DFT results

monoclinic hafnium oxide, Sr_Hf-C_O complex, charge -2, at a 3-fold site of O, C1 symmetry, local vibrational mode: the only one, an asymmetric Hf-C-Hf stretch
functional: DFT (r2SCAN)
fractional contribution of the defect's carbon atom to the kinetic energy of the mode: 0.86